Simulation summary

η-AuSn4 in No. 68, (100) facet, film thickness 13.1 Å / r2SCAN+SOC / electron work function: 4.35 eV
RhInBi in No. 216, (110) facet, film thickness 16.0 Å / r2SCAN / electron work function: 4.36 eV
CaMgAuIn, (110) surface slab, approximately 12 Å thick, indexed in the ordered unit cell, with Cd on the outermost In sites / HSE12s / electron work function: 3.79 eV
SrPt2ZnGe, (100) surface slab, approximately 9 Å thick, indexed in the ordered unit cell, with Ni on the outermost Pt sites / BEEF-vdW / electron work function: 3.68 eV
NiTeS, nanosheet / GAM (remark: doubtful) / electron work function: 4.27 eV
Ta3Te2 in I4/mmm, sheet, 1 layer / rVV10 (remark: doubtful) / electron work function: 3.81 eV
Ta3W, (110) surface slab, t ≈ 9 Å, outermost W atoms replaced with Re / PBEsol / electron work function: 4.71 eV
ScZr3Cu4 in No. 123, (110) facet, film thickness 4.5 Å / r2SCAN / electron work function: 3.39 eV
PtCu3 in P63/mmc, (0001) surface, 8.4 Å film / TM / electron work function: 5.09 eV
Rh2B in No. 58, (001) facet, film thickness 6.3 Å / HISS+SOC / electron work function: 4.92 eV
LaNiBN in No. 129, (100) facet, film thickness 3.7 Å / WC / electron work function: 2.20 eV
Ti3B3N in No. 63, (001) facet, film thickness 7.5 Å / LDA / electron work function: 4.11 eV
Sc4O in No. 64, (110) facet, film thickness 5.6 Å / r2SCAN / electron work function: 2.99 eV
HfCu4Zn4 in No. 139, (110) facet, film thickness 11.9 Å / r2SCAN / electron work function: 4.51 eV
SrPdSi in No. 198, (001) facet, film thickness 9.7 Å / vdW-DF / electron work function: 2.86 eV
YZnRhGe2 in I-4m2, (100) surface, 8.0 Å film / r2SCAN / electron work function: 3.74 eV
Pd2Au2Bi in No. 127, (100) facet, film thickness 14.5 Å / HSE06 / electron work function: 4.80 eV
ZrMnGe in No. 139, (001) facet, film thickness 13.5 Å / LDA (remark: doubtful) / electron work function: 3.67 eV
kotulskite (PdTe) in No. 194, (10-10) facet, film thickness 7.2 Å / SCAN+rVV10 / electron work function: 4.81 eV
Ti2IrSi2 in No. 127, (100) facet, film thickness 6.1 Å / PBEsol / electron work function: 4.33 eV
LaIr2GaGe in No. 129, (100) facet, film thickness 12.6 Å / HSE06 / electron work function: 3.71 eV
La3ZnIn2 in No. 123, (110) facet, film thickness 10.6 Å / r2SCAN / electron work function: 2.93 eV
PtAs in No. 194, (10-10) facet, film thickness 13.4 Å / HSE06 / electron work function: 4.91 eV
Hf2ZrIrAu2Al3 in Amm2, (010) surface, 17.5 Å film / HSE06 / electron work function: 3.65 eV